Computed values

Compound, System, Functional, Remark, Result
amorphous In-Ga oxide (In:Ga = 1:2), "Ga atom (bonded to 4 O; 2.83 Å from the defect) at interstitial H (charge +1; as a hydroxyl; nearest metals Ga at 2.5 Å, In at 2.6 Å, Ga at 2.7 Å, Ga at 2.8 Å and In at 3.2 Å)", r2SCAN, such values missed their lab check; a learned potential made the glass, NQCC C_Q for Ga-71 -17.8 MHz; quadrupole asymmetry parameter η 0.36
a-GaZnO (Ga:Zn = 5:1), "Ga atom (bonded to 5 O; to 4 O without the defect; 1.47 Å from the defect) at an O vacancy (charge +2; the missing O was bonded to 3 Ga; nearest metals Ga at 1.5 Å, Ga at 2.0 Å, Ga at 2.8 Å, Ga at 3.0 Å and Ga at 3.4 Å)", r2SCAN, such values missed their lab check; a learned potential made the glass, NQCC C_Q for Ga-71 -15.6 MHz; quadrupole asymmetry parameter η 0.48
a-InGaO (In:Ga = 1:5), "Ga atom (bonded to 5 O; 2.81 Å from the defect) at an O vacancy holding one H (charge -1; as H on metal; the missing O was bonded to 4 Ga; nearest metals Ga at 1.4 Å, Ga at 1.8 Å, Ga at 2.3 Å, Ga at 2.5 Å and Ga at 3.3 Å)", HSE06 on r2SCAN geometries, "such values missed their lab check; a learned potential made the glass; it may ionize in a larger cell; metals trap two of the electrons, and in HSE06 such forms are almost never as stable as charge +1; the sign means little, as η is near 1", NQCC C_Q for Ga-71 -28.5 MHz
a-GaZnO (Ga:Zn = 2:1), "Ga atom (bonded to 5 O at 1.89 to 2.00 Å), pristine structure from quench run 8", r2SCAN with semicore states, such values missed their lab check; a learned potential made the glass, NQCC C_Q for Ga-71 17.8 MHz
amorphous In-Ga-Zn-O (In:Ga:Zn = 1:4:1), "Ga atom (bonded to 5 O; 3.66 Å from the defect) at an O vacancy (charge 0; the missing O was bonded to 3 Ga and 1 Zn; nearest metals Ga at 1.4 Å, Ga at 1.8 Å, Ga at 2.4 Å, Zn at 2.5 Å and Ga at 3.7 Å)", r2SCAN, such values missed their lab check; a learned potential made the glass, NQCC C_Q for Ga-71 15.8 MHz; quadrupole asymmetry parameter η 0.53
amorphous In-Ga oxide (In:Ga = 1:1), "Ga atom (bonded to 4 O at 1.80 to 1.87 Å), defect-free, quenched sample 7", LAK on r2SCAN geometries, such values missed their lab check; a learned potential made the glass, NQCC C_Q for Ga-71 -19.3 MHz
amorphous In-Ga-Zn-O (In:Ga:Zn = 2:3:1), "Ga atom (bonded to 5 O; 2.83 Å from the defect) at interstitial H (charge +1; as a hydroxyl; nearest metals Ga at 2.4 Å, In at 2.5 Å, Ga at 2.5 Å, Ga at 2.8 Å and Ga at 3.0 Å)", HSE06 on r2SCAN geometries, such values missed their lab check; a learned potential made the glass; includes a lasting rearrangement of the glass, NQCC C_Q for Ga-71 -7.0 MHz
a-Ga2O3, "Ga atom (bonded to 5 O at 1.87 to 2.02 Å), pristine structure from quench run 7", r2SCAN with semicore states, such values missed their lab check; a learned potential made the glass, NQCC C_Q for Ga-71 -12.2 MHz